V2Se3 [C2/m], sheet, 2 layers by r2SCAN+D3(BJ) => average nearest-neighbor distance 2.458 Å, geometric thickness (center to center of the outermost atoms) 10.94 Å, average layer-to-layer distance 6.509 Å
CsLiHgF6 [P312], (11-20) surface, 8.2 Å film by PBEsol => average nearest-neighbor distance 2.014 Å, slab thickness d between the centres of the outermost atoms 7.691 Å, closest atom–atom distance 1.804 Å
Sr<sub>2</sub>Ag [I4/mcm], (101) facet, 7.9 Å slab by r²SCAN => average nearest-neighbor distance 3.279 Å, slab thickness d between the centres of the outermost atoms 6.083 Å, closest atom–atom distance 3.173 Å
Pr<sub>2</sub>BiO<sub>2</sub> [I4/mmm], (101) facet, 3.8 Å slab by PBEsol => average nearest-neighbor distance 2.400 Å, slab thickness d between the centres of the outermost atoms 2.005 Å, closest atom–atom distance 2.202 Å
Pt3Au2Cu4 [C2/m], (100) surface, 4.0 Å film by r²SCAN => average nearest-neighbor distance 2.569 Å, slab thickness d between the centres of the outermost atoms 2.779 Å, closest atom–atom distance 2.509 Å
AgCu<sub>3</sub> [Imma], (001) facet, 22.1 Å slab by r²SCAN => average nearest-neighbor distance 2.539 Å, slab thickness d between the centres of the outermost atoms 20.41 Å, closest atom–atom distance 2.461 Å
cesium tribromide (CsBr<sub>3</sub>) [Pnma], (001) facet, 14.3 Å slab by HSE06 => average nearest-neighbor distance 2.807 Å, slab thickness d between the centres of the outermost atoms 14.21 Å, closest atom–atom distance 2.404 Å
ReSTe [P-1], sheet, 2 layers by HSE06+D3 => average nearest-neighbor distance 2.431 Å, geometric thickness (center to center of the outermost atoms) 9.989 Å, average layer-to-layer distance 6.533 Å
ordered In<sub>0.5</sub>Ga<sub>0.5</sub>F<sub>3</sub> [R-3], (11-20) facet, 10.3 Å slab by r²SCAN => average nearest-neighbor distance 1.883 Å, slab thickness d between the centres of the outermost atoms 10.35 Å, closest atom–atom distance 1.734 Å
MoRhCo<sub>2</sub> [P3m1], (11-20) facet, 4.0 Å slab by r²SCAN => average nearest-neighbor distance 2.417 Å, slab thickness d between the centres of the outermost atoms 2.647 Å, closest atom–atom distance 2.278 Å
Ti<sub>5</sub>FeN<sub>6</sub> [C2/m], (010) facet, 4.5 Å slab by r²SCAN (remark: not the ground state) => average nearest-neighbor distance 2.041 Å, slab thickness d between the centres of the outermost atoms 2.930 Å, closest atom–atom distance 1.996 Å
CoPt<sub>2</sub> [I4<sub>1</sub>/amd], (110) facet, 6.7 Å slab by PBEsol => average nearest-neighbor distance 2.522 Å, slab thickness d between the centres of the outermost atoms 5.202 Å, closest atom–atom distance 2.440 Å
SrMgZn<sub>2</sub>Ge<sub>2</sub>, (11-20)-cut slab, thickness: approx. 9 Å, indexing: ordered cell, substitution: In for outermost Zn by PBEsol => average nearest-neighbor distance 2.697 Å, geometric thickness (center to center of the outermost atoms) 7.579 Å, distance from a substituent to the closest unsubstituted atom of the slab 2.705 Å
ordered GaP<sub>0.5</sub>As<sub>0.5</sub>, (0001)-cut slab, thickness of about 13 Å, with substitution of the outermost Ga by Al by PBEsol => average nearest-neighbor distance 2.394 Å, geometric thickness (center to center of the outermost atoms) 10.71 Å, distance from a substituent to the closest unsubstituted atom of the slab 2.366 Å
K<sub>4</sub>BeP<sub>2</sub> [R-3m], (11-20) facet, 13.8 Å slab by HSE06 => average nearest-neighbor distance 2.680 Å, slab thickness d between the centres of the outermost atoms 11.29 Å, closest atom–atom distance 1.985 Å
barium disilicide (BaSi<sub>2</sub>), (010)-cut slab, thickness of about 8 Å, with substitution of the outermost Ba by La by PBEsol => average nearest-neighbor distance 2.630 Å, geometric thickness (center to center of the outermost atoms) 6.487 Å, distance from a substituent to the closest unsubstituted atom of the slab 2.982 Å
Nb<sub>8</sub>Ir [I4/mmm], (100) facet, 9.7 Å slab by r²SCAN => average nearest-neighbor distance 2.742 Å, slab thickness d between the centres of the outermost atoms 7.943 Å, closest atom–atom distance 2.680 Å
aluminium trichloride [R-3, rhombohedral], isolated sheet, 3 layers by HSE06+D3 => average nearest-neighbor distance 2.319 Å, geometric thickness (center to center of the outermost atoms) 14.70 Å, average layer-to-layer distance 6.027 Å
CaPtGe [P2<sub>1</sub>/c], (001) facet, 7.0 Å slab by r²SCAN => average nearest-neighbor distance 2.566 Å, slab thickness d between the centres of the outermost atoms 5.783 Å, closest atom–atom distance 2.375 Å
Ni<sub>5</sub>Ge, (100)-cut slab, thickness of about 11 Å, with substitution of the outermost Ni by Co by PBEsol => average nearest-neighbor distance 2.402 Å, geometric thickness (center to center of the outermost atoms) 9.646 Å, distance from a substituent to the closest unsubstituted atom of the slab 2.363 Å
CaCu<sub>2</sub>Al [R-3m], (11-20) facet, 12.6 Å slab by r²SCAN => average nearest-neighbor distance 2.547 Å, slab thickness d between the centres of the outermost atoms 10.59 Å, closest atom–atom distance 2.417 Å
Tl4ZrSe4 [C2/m], sheet, 2 layers by r2SCAN+rVV10 => average nearest-neighbor distance 2.824 Å, geometric thickness (center to center of the outermost atoms) 12.21 Å, average layer-to-layer distance 7.031 Å
ordered InP<sub>0.5</sub>Sb<sub>0.5</sub>, (110)-cut slab, thickness of about 9 Å, with substitution of the outermost P by N by PBEsol => average nearest-neighbor distance 2.404 Å, geometric thickness (center to center of the outermost atoms) 7.046 Å, distance from a substituent to the closest unsubstituted atom of the slab 2.103 Å
CsTl<sub>2</sub>NbTe<sub>4</sub> [I-42m], (001) facet, 4.5 Å slab by HSE06 => average nearest-neighbor distance 2.969 Å, slab thickness d between the centres of the outermost atoms 2.765 Å, closest atom–atom distance 2.610 Å
Hf2NiZnN [P4/nmm], (100) surface, 11.9 Å film by r²SCAN => average nearest-neighbor distance 2.311 Å, slab thickness d between the centres of the outermost atoms 11.09 Å, closest atom–atom distance 2.047 Å
Li<sub>3</sub>Ba<sub>2</sub>NbN<sub>4</sub> [C2/c], (001) facet, 9.6 Å slab by HSE06 => average nearest-neighbor distance 2.085 Å, slab thickness d between the centres of the outermost atoms 8.339 Å, closest atom–atom distance 1.851 Å
pyrite-type rhodium dioxide, (110) facet, 3.4 Å slab by r²SCAN => average nearest-neighbor distance 1.875 Å, slab thickness d between the centres of the outermost atoms 3.093 Å, closest atom–atom distance 1.864 Å
aragonite calcium carbonate, (001) facet, 7.9 Å slab by HSE06 => average nearest-neighbor distance 1.492 Å, slab thickness d between the centres of the outermost atoms 6.811 Å, closest atom–atom distance 1.258 Å
Ru<sub>2</sub>CuAl<sub>6</sub> [C2/m], (100) facet, 16.7 Å slab by r²SCAN => average nearest-neighbor distance 2.565 Å, slab thickness d between the centres of the outermost atoms 15.43 Å, closest atom–atom distance 2.480 Å
MoCo<sub>2</sub> [Cmcm], (001) facet, 10.2 Å slab by PBEsol => average nearest-neighbor distance 2.457 Å, slab thickness d between the centres of the outermost atoms 8.160 Å, closest atom–atom distance 2.438 Å
Hf2Nb2CN2 [Imm2], (010) surface, 4.5 Å film by r²SCAN => average nearest-neighbor distance 2.178 Å, slab thickness d between the centres of the outermost atoms 2.733 Å, closest atom–atom distance 2.114 Å
ordered Mg<sub>0.75</sub>Zn<sub>0.25</sub>O [Imm2], (100) facet, 5.2 Å slab by HSE06 => average nearest-neighbor distance 1.964 Å, slab thickness d between the centres of the outermost atoms 3.531 Å, closest atom–atom distance 1.935 Å